DFT results

At the HISS level, amorphous indium gallium oxide (2:1 In:Ga) with one O replaced by N (relative to half a molecule each of N2 and O2, electron chemical potential at the CBM, O site with original nearest neighbours Ga at 1.92, 1.94 Å and In at 2.06 Å) (remark: a learned potential made the glass; not checked against measurements, and a related check on crystals missed; one site in one model) shows an E_form, charge state +1 of 4.63 eV and an E_form, charge state -1 of 3.71 eV.
At the r²SCAN+rVV10 level, a Si atom (bonded to 2 H and 2 I, and to O of the surface) of intact adsorbed SiH2I2 on bare a-InGaZnO4 surface (adsorption density 0.86 nm⁻²) (remark: one small patch, and a learned potential made the glass; at best metastable, as a reacted form is lower) shows a shortest Si–H bond length of 1.47 Å, a d_max(Si–H) of 1.64 Å, a shortest Si–I bond length of 2.55 Å, a d_max(Si–I) of 2.68 Å, an interatomic distance of the Si-O bond (adsorbate to substrate) of 1.67 Å and a perpendicular height above the outermost heavy atom of the adsorbate-free substrate of 0.1 Å.
According to rev-vdW-DF2//r²SCAN+rVV10, the reaction AsH3(g) → AsH2* + H* (dissociative adsorption) at the two atoms of one dimer (bare Si and bare Si) on Cl-terminated Si(001)-(2×1) except at the reaction site (2.36 nm² surface cell) (remark: r2SCAN+rVV10 missed its lab check on barriers) has an activation energy from the adsorbed state of 0.52 eV, a transition state energy with respect to the isolated reactants of -0.53 eV and an activation energy of the reverse reaction of 1.90 eV.
At the rev-vdW-DF2//r²SCAN+rVV10 level, the reaction HF(g) → F(surface) + 1/2 H2(g) on F-covered Mo(100) at a coverage of 10.1 F atoms/nm², starting from the clean surface (0.79 nm² surface cell) (remark: r2SCAN+rVV10 missed its lab check; r2SCAN+rVV10's magnetism here may be an artefact) shows a mean energy change of the reaction on going from zero to this coverage of -1.58 eV.
At the PBEsol ΔSCF on r²SCAN+rVV10 geometries level, an N atom (bonded to 2 C and Zr, and to Al of the surface; one of 3 alike) of intact adsorbed Zr(NMe2)4 on bare α-Al2O3 (0001) substrate (adsorption density 0.73 nm⁻²) (remark: its lab check passed, but had no case like this) shows an E_B(N 1s) (adsorbate-free surface E_vac = 0, calibrated to one experimental line) of 403.81 eV.
At the PBE0-D3(BJ)//ωB97X-D3(BJ) level, the gas-phase dissociative ionization e⁻ + GaMe(AsH3) → Ga(AsH3) + CH3⁺ + 2 e⁻ (remark: not checked against measurements) shows a 0 K thermochemical threshold energy of 12.48 eV.
At the r²SCAN level, polar orthorhombic (Pca21) Hf0.5Zr0.5O2 with Lu on 6.25% of the cation sites and compensating vacancies on 1.56% of the O sites ((111) epitaxial film, +2% biaxial strain, alloy modeled by one Hf15Zr15Lu2O63 SQS) (remark: not checked against measurements) shows a lattice parameter a of 5.314 Å, a cell length b of 5.104 Å and a c-axis lattice constant of 5.135 Å.
According to r²SCAN-D4//ωB97X-D3(BJ), the gas-phase dissociation Rh(C5Me5)(CO)2 → Rh(C5Me5)(CO) + CO (remark: not checked against measurements; a ground state's spin is unsure) has a dissociation energy at 0 K of 2.56 eV.
According to rev-vdW-DF2, HN(CH3)2 adsorbed on Si-terminated PtSi(011) (axes b < a < c) (remark: this method missed its lab check) has a chemisorption or physisorption energy (negative if bound) of -1.67 eV and a formation energy relative to CH4(g), NH3(g) and H2(g) of 0.22 eV.
According to transition-state theory with Eckart tunneling on PW6B95-D3(BJ)//ωB97X-D3(BJ), the gas-phase protolysis MoOCl4 + CH3OH → MoO(CH3O)Cl3 + HCl (remark: the same calculation in ωB97M-V missed its lab check on rates) has a base-10 logarithm of the limiting high-pressure rate constant k_∞ in cm³ molecule⁻¹ s⁻¹ at 100 °C of -15.5, a base-10 logarithm of the limiting high-pressure rate constant k_∞ in cm³ molecule⁻¹ s⁻¹ at 200 °C of -15.3, a base-10 logarithm of the limiting high-pressure rate constant k_∞ in cm³ molecule⁻¹ s⁻¹ at 300 °C of -15.0 and a base-10 logarithm of the limiting high-pressure rate constant k_∞ in cm³ molecule⁻¹ s⁻¹ at 400 °C of -14.8.
According to r²SCAN+rVV10, the etch step (*O)2SiCl2 + HCl(g) + H2O(g) → (*O)SiCl3 + *OH + H2O(g) (HCl breaking the Si-O back bond, with H2O as the proton's relay; once the site has reacted with 1 HCl) on a-SiO2 with 4.1 surface OH sites per nm² (1.45 nm² slab cell, reaction at the Si with starting bonds of 1.60 and 1.61 Å to O and 2.02 and 2.04 Å to Cl, of which the 1.61 Å one is cleaved) (remark: one patch of a glass that a learned potential made; one site of one small amorphous model; the surface is metastable, as it has a lower form) has a Δμ_⊥ per cell (outward positive, post-step minus pre-step surface, any gas product gone) of 0.02 e Å.
According to HSE, an indium vacancy defect in indium(III) phosphide (charge -2, spin 1/2, about C3v symmetry, nucleus: In with 4 P at 2.56 Å, 4.79 Å from the atom with the most spin, mean of 3 alike) (remark: the isotropic part lacks core polarization) has an isotropic part of the ¹¹⁵In hyperfine interaction of -13.2 MHz and a ¹¹⁵In dipolar hyperfine coupling T (A∥ = A_iso + 2T) of -0.35 MHz.
At the LAK on r²SCAN geometries level, a Ga atom (bonded to 4 O; 2.88 Å from the defect) at interstitial H (charge -1; as H on metal; nearest metals Ga at 1.6 Å, Ga at 1.9 Å, Ga at 2.8 Å, Ga at 2.9 Å and Ga at 2.9 Å) in glassy Ga2O3 (remark: such values missed their lab check; a learned potential made the glass; usually not the lowest form at this charge) shows a ⁷¹Ga C_Q of 13.7 MHz.
According to LC-ωPBE-D3(BJ)/SMD//B3LYP-D4 with no outer waters, the aqueous equilibrium [Cu(H2O)6]²⁺ + C3H10N2 ⇌ [Cu(C3H10N2)(H2O)3]²⁺ + 3 H2O (ligand, in any protonation state: 1,3-diaminopropane) (remark: the same calculation in ωB97M-V/SMD missed its lab check; the method's mean absolute error on like measurements is 8.8 log units; a structure keeps a stray imaginary mode) has a log10 of the complex formation constant at 25 °C of 22.7.
According to CCSD(T)//ωB97X-D3(BJ), Cl-atom loss on electron ionization of gaseous ReCl2 (products: ReCl⁺ + Cl + 2 e⁻) (remark: not checked against measurements) has a 0 K thermochemical threshold energy of 12.34 eV.
At the r²SCAN with spin–orbit coupling + a Boltzmann size-effect model level, NiAs-type IrSn (P63/mmc) (averaged over orientations, single crystal with fully diffuse surfaces) (remark: not checked against measurements; its bulk resistivity comes from a calculation that missed its lab check) shows a 295 K resistivity of a 5 nm-thick film of 25.5 μΩ-cm, a 295 K resistivity of a 10 nm-thick film of 19.6 μΩ-cm, a 295 K resistivity of a 20 nm-thick film of 16.5 μΩ-cm and a 295 K resistivity of a 50 nm-thick film of 14.6 μΩ-cm.
At the r²SCAN+rVV10 level, an isolated slab with 6 metal-atom layers built from bulk P42/nmc ZrO2 in the (110) orientation (reference cell for hkl: 3.6 × 3.6 × 5.2 Å, adsorbate loading per face: 1 HF per 26 Å²) (remark: the same calculation in HSE06 missed its lab check; it may have no barrier to the lower form; sensitive to the arrangement of H; only metastable; the k-mesh can miss a band edge) shows an ionization energy from the bulk VBM averaged over both surfaces of 8.05 eV.
At the HISS level, O vacancy with added S near the amorphous SiO2/amorphous InGaZnO4 interface (model 2) (distance from interface 1 into the amorphous InGaZnO4: 1.2 Å) (remark: one site in one model; a metastable level in HSE06; includes a wider rearrangement of the stack; the same calculation in HSE06 missed its lab check) shows a +1/0 CTL referenced to the VBM of amorphous InGaZnO4 of 1.08 eV.
According to r²SCAN with spin–orbit coupling, cubic Laves phase SrAl2 (structure optimized with r2SCAN) has an average carrier speed at the Fermi level of 7.75 ×10⁵ m/s.
At the ωB97M-V//ωB97X-D3(BJ) level, the gas-phase dissociative ionization e⁻ + Fe(acac) → Fe⁺ + acac + 2 e⁻ (acac: acetylacetonato) (remark: not checked against measurements; a ground state's spin is unsure) shows a 0 K thermochemical threshold energy of 11.29 eV.
According to PBE0-D3(BJ)//ωB97X-D3(BJ), the reactant complex of the gas-phase oxidative addition RhCl(PF3)2 + HI → RhHClI(PF3)2 (singlet) (remark: not checked against measurements) has a H(298 K) − ΣH(free reactants, 298 K) of -80.5 kJ mol⁻¹.
According to unimolecular rate theory on PBE0-D3(BJ), gaseous Nb(CH3O)5 (p = 10 Pa, p(N2) = 100 Pa) (remark: the same calculation in ωB97M-V missed its lab check on main-group rates; faster routes may be missing) has a log10 of the total first-order rate constant for one-step unimolecular decomposition, in s⁻¹, at 100 °C of -12.3, a log10 of the total first-order rate constant for one-step unimolecular decomposition, in s⁻¹, at 200 °C of -6.4, a log10 of the total first-order rate constant for one-step unimolecular decomposition, in s⁻¹, at 300 °C of -3.0, a log10 of the total first-order rate constant for one-step unimolecular decomposition, in s⁻¹, at 400 °C of -0.7 and an onset temperature of one-step unimolecular decomposition, criterion k_tot = 0.01 s⁻¹ of 340 °C.
According to LAK, Re3N (P-6m2) (remark: not checked against measurements) has an a-axis ρ₀λ figure of merit in the constant-mean-free-path approximation of 10.5 ×10⁻¹⁶ Ω m², a ρλ along the c axis at constant λ of 6.32 ×10⁻¹⁶ Ω m² and a product of bulk resistivity and electron mean free path, averaged over current directions, with constant mean free path of 8.59 ×10⁻¹⁶ Ω m².
According to non-spin-polarized r²SCAN+rVV10//rev-vdW-DF2 in VASP, the loss of one H atom from adsorbed CH3N(C)CH3 to the Ru(0001) surface, leaving CH3N(C)CH2* and H* (remark: the same calculation in rev-vdW-DF2 missed its lab check; these minima needn't be the lowest) has a forward E_b with the local minimum just ahead of the TS on the path as initial state of 0.829 eV and a reverse E_a from the product-side minimum next to the TS of 0.601 eV.